CoPt₂Pd (11-20) surface (R-3m), 4.1 Å film
functional: PBEsol+DMFT
largest lasting magnetic moment of any d shell in the paramagnetic regime: 1.810 Bohr magnetons
largest instantaneous d-shell moment m_inst: 2.025 Bohr magnetons

BaPbHgO2Br2 (Cm), (010) surface, 4.1 Å film
functional: GGA-PBEsol
E_vac − E_VBM: 6.1 eV

V₂MoMn, film, in (110) orientation,, about 8 Å thick, with Hf for the outermost Mn
functional: optB86b-vdW
average DOS within approximately ±0.2 eV of the Fermi level: 1.056 states/eV per atom

Ir₂NiGe₄, film, in (001) orientation,, about 11 Å thick (on the ordered crystal's own axes), with Pt for the outermost Ir
functional: HISS
average DOS within approximately ±0.2 eV of the Fermi level: 0.283 states/eV per atom

Ir₈Pt (I4/mmm), point defect V_Ir (q = 0) (next to 11 Ir and 1 Pt), 27-atom cell
functional: r2SCAN+D3(BJ)
average DOS within approximately ±0.4 eV of the Fermi level: 0.953 states/eV per atom

SnSb₂Te₄ (R-3m), point defect Co_Sn, 1 in 4
functional: SevenNet-l3i5 (machine-learned potential)
remark: doubtful: it includes the strain energy of another functional's geometry
ΔE_sub: 1.4 eV

K₂TlSbCl₆ (R3), point defect Clᵢ (q = 0), 30-atom cell, from the pure elements
functional: HSE06 hybrid DFT
remark: doubtful: it includes the strain energy of another functional's geometry
E_form: 0.4 eV

Rb₂TcBr₂I₄ (0 0 1) surface (C2/m), 12.6 Å film
functional: HISS
average DOS within approximately ±0.2 eV of the Fermi level: 0.491 states/eV per atom

ordered InSe₀.₅S₀.₅ (1 0 0) surface (Pmn2₁), 10.1 Å film
functional: r2SCAN meta-GGA
conduction band minimum below the vacuum level: 4.3 eV

zirconium orthogermanate (C2/c), point defect Na_Zr, 1 in 4
functional: r2SCAN meta-GGA
net spin magnetic moment per cell: 2.999 Bohr magnetons
largest atomic spin magnetic moment: 0.561 Bohr magnetons

ordered Ba₀.₅Sr₀.₂₅Ca₀.₂₅ (P4mm)
functional: GGA-PBEsol
average DOS within approximately ±0.2 eV of the Fermi level: 1.296 states/eV per atom
average band velocity magnitude at E_F: 2.054 10⁵ m/s
Voigt–Reuss–Hill shear modulus: 6.06 GPa
Young's modulus (Voigt–Reuss–Hill average): 15.44 GPa
c11: 13.36 GPa
c12: 10.59 GPa

ordered Si₀.₅Ge₀.₁₈₇₅Sn₀.₃₁₂₅ (P1), point defect Pb_Si (site 5 of 8), 1 in 16
functional: GGA-PBEsol
ΔE_sub: 0.9 eV

Ti3RhZn2 (P4mm)
functional: r2SCAN meta-GGA
average DOS within approximately ±0.4 eV of the Fermi level: 0.657 states/eV per atom

ordered Ga₀.₂Al₀.₈N (I4/m), point defect Pb_Ga, 1 in 4
functional: r2SCAN+rVV10
net spin magnetic moment per cell: 1 Bohr magnetons
largest atomic spin magnetic moment: 0.217 Bohr magnetons

Ba3Ge4 (Immm), (010) surface, 10.0 Å film
functional: HISS
theoretical energy gap: 0.0 eV

Mg2LaAs2, (10-11) film, about 10 Å thick (on the ordered crystal's own axes)
functional: HISS
work function φ: 4.6 eV

ordered MgS₀.₂Se₀.₈ (0 1 0) surface (Immm), 10.8 Å film
functional: sX-LDA
theoretical energy gap: 2.3 eV

Sc₃Ru₂Co, film, in (110) orientation,, about 9 Å thick ({110} on the underlying cubic axes), with Mg for the outermost Co
functional: GGA-PBEsol
average DOS within approximately ±0.2 eV of the Fermi level: 0.832 states/eV per atom

Ta₅W₆Mo (Immm), point defect Ta_W (q = 0) (next to 1 Mo and 7 Ta), 24-atom cell, from the pure elements
functional: PET-MAD-S 1.6 (machine-learned potential)
E_form: 0.1 eV

LaPd2Al2 (P4/nmm), neutral La-on-Al antisite (4-fold site), 30-atom cell, from the pure elements
functional: SevenNet-0 (machine-learned potential)
E_form: 1.0 eV

CaN₆ (Fddd), point defect As_N (2-fold site), 1 in 36
functional: vdW-DF-cx
remark: doubtful: it includes the strain energy of another functional's geometry
ΔE_sub: 3.3 eV

Na₅InO₄ (Pmmn), point defect S_O (site 1 of 2), 1 in 16
functional: r2SCAN meta-GGA
remark: doubtful
ΔE_sub: 1.3 eV

ZrTiCu, (110) film, about 9 Å thick, with Li for the outermost Cu
functional: PBEsol+DMFT
theoretical energy gap: 0.0 eV

ordered Ba₀.₅Sr₀.₅F (11-20) surface (R-3m), 8.8 Å film
functional: HISS+SOC
remark: doubtful: it includes the strain energy of another functional's geometry
specific surface energy: 0.4 J m⁻²